Computed values

With LDA, we obtain for MgGa2GeN4 (Pmm2) an incompressibility of 176 GPa.